AlGaO<sub>3</sub> (space group R-3) (ordered R-3 structure with 62% unlike-atom pairs) was studied in SevenNet-0 (machine-learned potential), where its configurational energy relative to the ordered R32 structure containing 75% unlike pairs equals 6.822 meV atom⁻¹.